Computed values

baddeleyite-type TiO2 (space group P21/c), Fe substituting for Ti, 1 in 16 | DFT (PBEsol) | total magnetic moment per cell 4 Bohr magnetons | max. atomic spin moment m_s 2.964 Bohr magnetons
Na4MoN2O2 (space group P-1, No. 2), F replacing O (F_O) (4-fold site), substitution level 1/8 | EV93 | total magnetic moment per cell 1.001 Bohr magnetons | max. atomic spin moment m_s 0.523 Bohr magnetons